Simulation summary

At the DFT (PBE) level, tetragonal GeLaPt2Si in P4/nmm shows a density of states N(E) averaged over approximately EF ± 0.2 eV of 0.549 states/eV per atom.

At the DFT (PBE) level, fcc nickel(111) (d_slab = 8.1 Å) shows a density of states N(E) averaged over approximately EF ± 0.2 eV of 1.811 states/eV per atom, a spin polarization ratio near the Fermi energy of -81.12 % and a largest atomic spin magnetic moment of 0.681 Bohr magnetons.

According to DFT (PBEsol), the (110) face of cubic CoGe (cobalt monogermanide) in Pm-3m (d_slab = 6.1 Å) has a density of states N(E) averaged over approximately EF ± 0.2 eV of 0.753 states/eV per atom, a spin polarization ratio near the Fermi energy of -6.14 % and a largest atomic spin magnetic moment of 0.322 Bohr magnetons.

According to optB86b-vdW, a (100) film of TiSi (about 7 Å thick) has a density of states N(E) averaged over approximately EF ± 0.2 eV of 0.671 states/eV per atom.